Simulation summary

Formula  Space group  Method  Result
monoclinic F8 In2 Mg1  C2/m  r²SCAN shifted to the HSE06 gap  refractive index extrapolated to infinite wavelength 1.49; high-frequency dielectric constant ε∞ 2.21; 589 nm refractive index 1.49; birefringence in the long-wavelength limit 0.027; birefringence at 589 nm 0.028; Abbe number 81
C7H7KO6S  P-1  r²SCAN+rVV10 shifted to the HSE06 gap  refractive index extrapolated to infinite wavelength 1.71; high-frequency dielectric constant ε∞ 2.93; 589 nm refractive index 1.75; birefringence in the long-wavelength limit 0.302; birefringence at 589 nm 0.353; Abbe number 23
monoclinic Br6 Ca1 Mg2  C2/m  r²SCAN+rVV10 shifted to the HSE06 gap  refractive index extrapolated to infinite wavelength 1.82; high-frequency dielectric constant ε∞ 3.30; 589 nm refractive index 1.85; birefringence in the long-wavelength limit 0.030; birefringence at 589 nm 0.033; Abbe number 36
monoclinic C₁₄H₁₂N₂O₅S  P2₁  r²SCAN+rVV10 shifted to the HSE06 gap  refractive index extrapolated to infinite wavelength 1.81; high-frequency dielectric constant ε∞ 3.29; 589 nm refractive index 1.87; birefringence in the long-wavelength limit 0.180; birefringence at 589 nm 0.186; Abbe number 17
cubic In5 La3 S12  Ia3̄d  r²SCAN+rVV10 shifted to the HSE06 gap  refractive index extrapolated to infinite wavelength 2.48; high-frequency dielectric constant ε∞ 6.13; 589 nm refractive index 2.65; energy at which direct absorption first reaches 1 per micrometre 2.64 eV; calculated absorption onset energy minus bandgap 0.13 eV; energy at which direct absorption first reaches 10 per micrometre 3.36 eV
trigonal O15 Ru4 Sr5  P3̄c1  r²SCAN shifted to the HSE06 gap  refractive index extrapolated to infinite wavelength 2.72; high-frequency dielectric constant ε∞ 7.39; 589 nm refractive index 3.71; birefringence in the long-wavelength limit 0.059; birefringence at 589 nm 0.055; energy at which direct absorption first reaches 1 per micrometre 1.93 eV
orthorhombic K2 Na1 O5 Pu1  Immm  r²SCAN shifted to the HSE06 gap  refractive index extrapolated to infinite wavelength 1.91; high-frequency dielectric constant ε∞ 3.65; 589 nm refractive index 2.00; birefringence in the long-wavelength limit 0.024; birefringence at 589 nm 0.021; Abbe number 13
orthorhombic Cs1 H2 I1  Pmmn  r²SCAN shifted to the HSE06 gap + spin-orbit coupling  refractive index extrapolated to infinite wavelength 1.69; high-frequency dielectric constant ε∞ 2.87; 589 nm refractive index 1.73; birefringence in the long-wavelength limit 0.049; birefringence at 589 nm 0.054; Abbe number 28